DFT-PBEsol predicts that tetragonal LiCd2GaTe4 [I-42m] has a V/N of 32 Å3/atom.
rev-vdW-DF2 predicts that monoclinic PSe2 [C2] (remark: doubtful: it relaxed to a cell whose proportions differ from the given one's by over 8%) has a V/N of 25 Å3/atom.
DFT (r2SCAN) gives monoclinic Cr2ZrS4 [C2/m] (spin polarisation off) a V/N of 16 Å3/atom.
DFT (r2SCAN) predicts that monoclinic SrMg2Ti2O7 [Cm] has a V/N of 11 Å3/atom.